Calculated properties

| crystal | space group | system | theory | E_form [eV per atom] |
|---|---|---|---|---|
| Na4(O2)3 | R3c | no spin | DFT-r2SCAN | -0.94 |